Al2Ti2O7 [C2/c] by rigid-ion Morse (force field) → lowest optical phonon at the zone centre (negative if imaginary) 90.73 cm⁻¹
Ag₃Co₅ [Pmm2] by DFT-r2SCAN → computed band gap 0.00 eV
MoTa₂O₈ [Cmm2] by SCAN → computed smallest direct gap 1.918 eV
TiS₂ [P6₃/mmc] by HSE06+D3(BJ) (remark: doubtful: it includes the strain energy of another functional's geometry) → energy relative to the octahedral (1T) structure 161.9 meV/atom
Mg2Ni3Si [R-3m] by DFT-PBEsol → volume 12.9 Å³ per atom
Pd6Pt [C2/m], on the lattice of Rh6Pt by DFT-PBEsol → bulk modulus 300 GPa
Ga₂Ni₃IrRe₂ [P4̄m2], keeping the Mn₂IrNi₃Ga₂ lattice by DFT-PBEsol → computed band gap 0.00 eV
AlZnAgPd [P4̄3m] by DFT-PBEsol → longitudinal speed of sound in a polycrystal 4.733 km/s, transverse speed of sound in a polycrystal 2.216 km/s, elastic Debye temperature 303.4 K
FePSe [P2₁/c], -0.75% uniaxial strain parallel to [001] by SevenNet-0 (machine-learned potential) → energy relative to the unstrained cell 0.353 meV/atom, uniaxial stress, positive in tension -1.041 GPa
MoZrMg₂N₄ [P2/m] by SevenNet-0 (machine-learned potential) → lowest optical phonon at the zone centre (negative if imaginary) 101.5 cm⁻¹
CsRbNaAs [P63mc], at 1 GPa by r2SCAN+D3(BJ)-ATM (remark: doubtful) → hole mass (harmonic mean over directions) 3.376 m_e
Ni₂Co₃Fe [Amm2] by DFT (LDA) → density of states within about 0.2 eV of the Fermi level 1.226 states/eV per atom, spin polarisation near the Fermi level -37.24 %, largest spin moment on one atom 2.163 μB
NiPdCoFe [P2/m] by WC → volume 11.9 Å³ per atom
LTO CuLa₂O₄ by DFT (LDA) (remark: doubtful: it includes the strain energy of another functional's geometry) → energy of formation -2.83 eV per atom
MnCaBaO₄ [Fmm2] by DFT-r2SCAN → energy of formation -2.72 eV per atom
Ni₉Fe₂As [P4/mmm], 7.5 GPa by DFT (LDA) → volume 10.1 Å³ per atom
In2CuMnS4 [Pmm2] by PBEsol+DMFT → computed band gap 0.00 eV
BaPd2Ga [R-3m], -0.5% biaxial strain in the (0001) plane by rev-vdW-DF2 → density of states within about 0.2 eV of the Fermi level 0.474 states/eV per atom, mean Fermi velocity 5.136 10⁵ m/s
TlYbS2 [P63/mmc] by DFT-PBEsol → mean electron mass 0.36 electron masses
K4Ca4AsP3 [P-1] by DFT-PBEsol → energy of formation -0.81 eV per atom
InCuSrS₃ [Cmcm], -0.5% uniaxial strain parallel to [001] by DFT-r2SCAN → lattice constant a 3.889 Å, lattice constant b 12.76 Å, lattice constant c 10.06 Å, density 4.817 g/cm³, mean distance to the nearest neighbour 2.496 Å, shortest distance from Cu to its first shell of neighbours 2.327 Å
Ta5W2 [C2/m] by EAM (force field) (remark: without LO-TO splitting) → top optical phonon 178 cm⁻¹
AlAuTi [P6₃/mmc], -0.75% isotropic strain within the (101̄0) plane by DFT-HSE06 → computed band gap 0.00 eV
Sr2CaB6O12 [R-3] by DFT-PBEsol → energy of formation -2.77 eV per atom